We ran r2SCAN+rVV10 on a-Al₀.₄₈Hf₀.₃₄Zr₀.₁₈O₁.₇₆ (remark: a learned potential made the glass) and found that its density is 6.071 g/cm³, its Young's modulus is 153 GPa, its mean coordination of the cations is 5.60, its mean bond length is 1.998 Å and its formation energy is -3.48 eV/atom. We ran a learned potential on amorphous silicon magnesium yttrium oxynitride (Mg/(Si+Mg+Y) = 0.33, Y/(Si+Mg+Y) = 0.14, N/(N+O) = 0.36) and found that its density is 3.232 g/cm³, its number density is 81.78 atoms/nm³ and its mean coordination of the cations is 4.636. We ran r2SCAN on amorphous Co₀.₆₃Fe₀.₁₉B₀.₁₈ alloy (remark: a learned potential made the glass) and found that its density is 8.170 g/cm³, its mean coordination is 12.3, its mean bond length is 2.431 Å and its formation energy is 0.0204 eV/atom. We ran r2SCAN+rVV10 on amorphous Si10Ge6Te49Se35 (remark: a learned potential made the glass) and found that its density is 4.783 g/cm³, its Young's modulus is 16.2 GPa, its mean coordination is 2.40, its mean bond length is 2.543 Å and its formation energy is -0.0815 eV/atom. When a-Si₀.₆Sr₀.₂₄Ca₀.₁₆O₁.₆ is calculated with r2SCAN+rVV10 (remark: a learned potential made the glass), the density is 3.110 g/cm³, the Young's modulus is 67.8 GPa, the mean coordination of the cations is 5.00, the mean bond length is 2.087 Å and the formation energy is -3.16 eV/atom. We ran r2SCAN+rVV10 on a-In₀.₇₆W₀.₁₄Zn₀.₁O₁.₆₆ (remark: a learned potential made the glass) and found that its density is 6.860 g/cm³, its Young's modulus is 97.5 GPa, its mean coordination of the cations is 5.51, its mean bond length is 2.104 Å and its formation energy is -1.87 eV/atom. We ran r2SCAN+rVV10 on amorphous calcium aluminum silicon oxynitride (Al/(Ca+Al+Si) = 0.33, Si/(Ca+Al+Si) = 0.32, N/(N+O) = 0.25) (remark: a learned potential made the glass) and found that its density is 2.917 g/cm³, its Young's modulus is 109 GPa, its mean coordination of the cations is 4.83, its mean bond length is 2.054 Å and its formation energy is -2.71 eV/atom. We ran r2SCAN+rVV10 on amorphous aluminum silicon zirconium oxynitride (Si/(Al+Si+Zr) = 0.12, Zr/(Al+Si+Zr) = 0.08, N/(N+O) = 0.39) (remark: a learned potential made the glass) and found that its density is 3.325 g/cm³, its Young's modulus is 182 GPa, its mean coordination of the cations is 4.37, its mean bond length is 1.863 Å and its formation energy is -2.42 eV/atom. When amorphous In18Sn14Te68 is calculated with r2SCAN+rVV10 (remark: a learned potential made the glass), the density is 5.827 g/cm³, the Young's modulus is 24.2 GPa, the mean coordination is 3.04, the mean bond length is 2.903 Å and the formation energy is -0.167 eV/atom. When amorphous Zr55Al25Si20 oxynitride with 28% N is calculated with r2SCAN+rVV10 (remark: a learned potential made the glass), the density is 4.513 g/cm³, the Young's modulus is 139 GPa, the mean coordination of the cations is 5.28, the mean bond length is 2.011 Å and the formation energy is -2.81 eV/atom. We ran r2SCAN+rVV10 on a-Sn₀.₅₁Al₀.₂₄Si₀.₁₄Ga₀.₁₁O₁.₈₂ (remark: a learned potential made the glass) and found that its density is 5.197 g/cm³, its Young's modulus is 124 GPa, its mean coordination of the cations is 5.18, its mean bond length is 1.949 Å and its formation energy is -2.23 eV/atom. When amorphous Co₀.₆₅Nb₀.₂Fe₀.₁₅ alloy is calculated with r2SCAN (remark: a learned potential made the glass), the density is 8.715 g/cm³, the mean coordination is 12.5, the mean bond length is 2.610 Å and the formation energy is 0.0747 eV/atom.